Benchmark for DyCr4Al8 (I4/mmm)

Lattice constant a: measured: 8.87 Å (CeMn4Al8 type) | calculated: PBE 8.928 Å